Computed values

crystal, space group, case, functional, "avg. 1NN radial relaxation around the defect (+ outward, − inward) [Å]", greatest distance moved by any host atom [Å]
Ba₂OTe, C2/m, "neutral missing tellurium atom, +0.75% biaxial strain in the (112̄0) plane of the ordered structure, 36-atom supercell", GGA-PBE, 0.008, 0.181
Bi₆TeSe₅, P3m1, "neutral missing selenium atom (site 2 of 5), 36-atom supercell", PBE+D3(BJ), -0.249, 0.250
ordered Sn₀.₂₅Ge₀.₇₅, R3m, "neutral tin on the germanium site (next to 3 Ge and 1 Sn), 28-atom supercell", GGA-PBEsol, 0.127, 0.130
ordered MoS₀.₅Se₁.₅, P3m1, "neutral missing sulfur atom, 24-atom supercell", PBE+D3(BJ), -0.022, 0.042
Hf5ZrN6, P-3m1, "neutral Zr-on-Hf antisite (site 2 of 3), 36-atom cell", GGA-PBE, 0.041, 0.041
ScCu₂N₂I, P6̄m2, "neutral missing copper atom, 24-atom supercell", r²SCAN, 0.124, 0.160
TaSbO₅, Pm, "neutral antimony on the tantalum site, 28-atom supercell", GGA-PBEsol, 0.006, 0.128
Ge9Si, R3m, "neutral Ge vacancy (site 5 of 9), 40-atom cell", GGA-PBEsol, -0.402, 0.688
ordered Ta₀.₅Nb₀.₅C, R3̄m, "neutral missing tantalum atom, 28-atom supercell", GGA-PBE, 0.049, 0.118
Fe₂O₃, R3̄c, "neutral missing oxygen atom, 40-atom supercell", GGA-PBEsol, -0.082, 0.113
Al5P2As3, Cm, "neutral P vacancy (site 1 of 2), 30-atom cell", GGA-PBEsol, -0.230, 0.541
KCl, Immm, "neutral K vacancy, under -1% of biaxial strain in the (110) plane, 32-atom cell", GGA-PBEsol, 0.115, 0.125